HfO2(001) (monoclinic, fluorinated, bridging F: 7.6 nm⁻²), surface Hf atom (bonded to 4 O and 2 F, and to N of the adsorbate; 0.9 Å below the adsorbate-free surface's top heavy atom) beside intact adsorbed SiMe2(NMe2)2, adsorption density 0.95 nm⁻² / PBEsol ΔSCF on r²SCAN+rVV10 geometries (remark: its lab check passed, but had no case like this; one of several forms of this termination; the surface is metastable, as it has a lower form; its calibration, in a metal, may not carry over; less sure for a transition metal in a compound) / core-level Hf 4f7/2 binding energy (from the vacuum level of the adsorbate-free surface, calibrated to one measured line): 22.24 eV
pristine Mo(110), Hf atom (bonded to O, H and 11 C, and to Mo of the surface) of intact adsorbed Hf(MeCp)2Me(OMe), adsorption density 0.65 nm⁻² / r²SCAN ΔSCF on r²SCAN+rVV10 geometries (remark: its lab check passed, but had no case like this; partly dissociated, with a bond stretched by over 18%; its calibration, in a metal, may not carry over; at best metastable, as a reacted form is lower; less sure for a transition metal in a compound) / core-level Hf 4f7/2 binding energy (from the Fermi level, calibrated to one measured line): 16.36 eV